Within CCSD(T)//ωB97X-D3(BJ), the insertion SiH$_{3}$N(CH$_{3}$)$_{2}$(g) + GeH$_{2}$(g) → CH$_{3}$N(CH$_{3}$)SiH$_{2}$GeH$_{3}$(g) (remark: the same calculation in ωB97M-V missed its lab check on activation energies; part of the path wasn't followed, so the barrier may be higher; its basis overbinds saddles with such heavy atoms, so the barrier is probably too low) is found to have a transition-state enthalpy at 298 K (relative to the separated reactants, singlet path) of -54.3 kJ/mol.
the gas-phase ligand exchange Cu(hfac)(cod) + BH3 → CuH(cod) + BH2OC(CF3)(CHC(CF3)(O)) (cod: 1,5-cyclooctadiene, hfac: hexafluoroacetylacetonate) was studied in PBE0-D3(BJ)//ωB97X-D3(BJ) (remark: not checked against measurements), where its transition-state enthalpy at 298 K (relative to the separated reactants, singlet path, step 2 of 2) equals 77.3 kJ/mol.